Formula	Space group	Case	Theory	Remark	Result
monoclinic Ni$_{3}$Pt$_{5}$Fe$_{2}$	C2/m, #12	under uniaxial strain of +2% in the [010] direction	r2SCAN	-	average DOS within approximately ±0.2 eV of the Fermi level 0.745 states/eV per atom; spin polarization P close to the Fermi level -55.00 %; maximum local spin moment 3.254 μB
Pb4SbBr5	C2/m	-	PBEsol	-	electron band mass 0.43 mₑ
tetragonal Sn$_{5}$AuMn$_{4}$	P4/mmm, #123	-	r2SCAN	doubtful	average DOS within approximately ±0.2 eV of the Fermi level 0.682 states/eV per atom
hexagonal InBaP	P6$_{3}$/mmc, #194	constrained to the BaAgP lattice	LDA	-	average DOS within approximately ±0.2 eV of the Fermi level 0.344 states/eV per atom